Simulation summary

At the DFT (r2SCAN) level, ScPdAuGa [F-43m] shows an interband part of Im ε(ω) at a photon energy of 0.5 eV of 87, an interband part of Im ε(ω) at a photon energy of 0.75 eV of 36, an interband part of Im ε(ω) at a photon energy of 1 eV of 24, an interband part of Im ε(ω) at a photon energy of 1.25 eV of 32, an interband part of Im ε(ω) at a photon energy of 1.5 eV of 18 and an interband part of Im ε(ω) at a photon energy of 2 eV of 8.0.
According to DFT (r2SCAN), cubic Co$_{7}$NiSi$_{16}$ [#225] has an interband part of Im ε(ω) at a photon energy of 3 eV of 12 and an interband part of Im ε(ω) at a photon energy of 5 eV of 9.8.
According to DFT (r2SCAN), monoclinic Pt$_{3}$Cu$_{8}$ [#12] has an interband part of Im ε(ω) at a photon energy of 0.5 eV of 67, an interband part of Im ε(ω) at a photon energy of 0.75 eV of 49, an interband part of Im ε(ω) at a photon energy of 1 eV of 38, an interband part of Im ε(ω) at a photon energy of 1.25 eV of 30, an interband part of Im ε(ω) at a photon energy of 1.5 eV of 24 and an interband part of Im ε(ω) at a photon energy of 2 eV of 17.
According to DFT (r2SCAN), tetragonal LiZrP [#139] has an interband part of Im ε(ω) at a photon energy of 0.5 eV of 11, an interband part of Im ε(ω) at a photon energy of 0.75 eV of 16, an interband part of Im ε(ω) at a photon energy of 1 eV of 23, an interband part of Im ε(ω) at a photon energy of 1.25 eV of 28, an interband part of Im ε(ω) at a photon energy of 1.5 eV of 23 and an interband part of Im ε(ω) at a photon energy of 2 eV of 13.
At the DFT (r2SCAN) level, orthorhombic BaCu$_{5}$Au$_{7}$ [#44] shows an interband part of Im ε(ω) at a photon energy of 3 eV of 8.6 and an interband part of Im ε(ω) at a photon energy of 5 eV of 4.7.
At the DFT (r2SCAN) level, orthorhombic Nb$_{3}$Ru$_{5}$ [#65] shows an interband part of Im ε(ω) at a photon energy of 0.5 eV of 57, an interband part of Im ε(ω) at a photon energy of 0.75 eV of 48, an interband part of Im ε(ω) at a photon energy of 1 eV of 49, an interband part of Im ε(ω) at a photon energy of 1.25 eV of 39, an interband part of Im ε(ω) at a photon energy of 1.5 eV of 36 and an interband part of Im ε(ω) at a photon energy of 2 eV of 36.
According to DFT (r2SCAN), orthorhombic ZrGaGe [#63] has an interband part of Im ε(ω) at a photon energy of 3 eV of 20 and an interband part of Im ε(ω) at a photon energy of 5 eV of 12.
According to DFT (r2SCAN), Pt2TiAl [Pmmn] has an interband part of Im ε(ω) at a photon energy of 0.5 eV of 37, an interband part of Im ε(ω) at a photon energy of 0.75 eV of 40, an interband part of Im ε(ω) at a photon energy of 1 eV of 29, an interband part of Im ε(ω) at a photon energy of 1.25 eV of 27, an interband part of Im ε(ω) at a photon energy of 1.5 eV of 28 and an interband part of Im ε(ω) at a photon energy of 2 eV of 20.
At the DFT (r2SCAN) level, monoclinic HfRuZn$_{11}$ [#12] shows an interband part of Im ε(ω) at a photon energy of 3 eV of 18 and an interband part of Im ε(ω) at a photon energy of 5 eV of 8.7.
According to r2SCAN+rVV10, trigonal TlAgSbBr$_{6}$ [#163] has an interband part of Im ε(ω) at a photon energy of 0.5 eV of 13, an interband part of Im ε(ω) at a photon energy of 0.75 eV of 7.8, an interband part of Im ε(ω) at a photon energy of 1 eV of 1.2, an interband part of Im ε(ω) at a photon energy of 1.25 eV of 0.75, an interband part of Im ε(ω) at a photon energy of 1.5 eV of 0.51 and an interband part of Im ε(ω) at a photon energy of 2 eV of 0.81.
According to DFT (r2SCAN), monoclinic La$_{4}$RuIr [#15] has an interband part of Im ε(ω) at a photon energy of 0.5 eV of 55, an interband part of Im ε(ω) at a photon energy of 0.75 eV of 45, an interband part of Im ε(ω) at a photon energy of 1 eV of 30, an interband part of Im ε(ω) at a photon energy of 1.25 eV of 26, an interband part of Im ε(ω) at a photon energy of 1.5 eV of 22 and an interband part of Im ε(ω) at a photon energy of 2 eV of 15.
According to DFT (r2SCAN), tetragonal LaNiP$_{2}$ [#119] has an interband part of Im ε(ω) at a photon energy of 0.5 eV of 34, an interband part of Im ε(ω) at a photon energy of 0.75 eV of 28, an interband part of Im ε(ω) at a photon energy of 1 eV of 12, an interband part of Im ε(ω) at a photon energy of 1.25 eV of 9.5, an interband part of Im ε(ω) at a photon energy of 1.5 eV of 10 and an interband part of Im ε(ω) at a photon energy of 2 eV of 12.
At the DFT (r2SCAN) level, orthorhombic SnGeP$_{2}$ [#46] shows an interband part of Im ε(ω) at a photon energy of 3 eV of 20 and an interband part of Im ε(ω) at a photon energy of 5 eV of 11.
At the DFT (r2SCAN) level, tetragonal La$_{2}$Ir$_{4}$InAs$_{3}$ [#115] shows an interband part of Im ε(ω) at a photon energy of 0.5 eV of 22, an interband part of Im ε(ω) at a photon energy of 0.75 eV of 20, an interband part of Im ε(ω) at a photon energy of 1 eV of 29, an interband part of Im ε(ω) at a photon energy of 1.25 eV of 24, an interband part of Im ε(ω) at a photon energy of 1.5 eV of 16 and an interband part of Im ε(ω) at a photon energy of 2 eV of 17.
At the DFT (r2SCAN) level, tetragonal Ca$_{2}$Au$_{4}$ZnSn$_{3}$ [#115] shows an interband part of Im ε(ω) at a photon energy of 3 eV of 10 and an interband part of Im ε(ω) at a photon energy of 5 eV of 5.8.
According to DFT (r2SCAN), hexagonal LuNiAl [#189] has an interband part of Im ε(ω) at a photon energy of 0.5 eV of 53, an interband part of Im ε(ω) at a photon energy of 0.75 eV of 45, an interband part of Im ε(ω) at a photon energy of 1 eV of 30, an interband part of Im ε(ω) at a photon energy of 1.25 eV of 23, an interband part of Im ε(ω) at a photon energy of 1.5 eV of 15 and an interband part of Im ε(ω) at a photon energy of 2 eV of 18.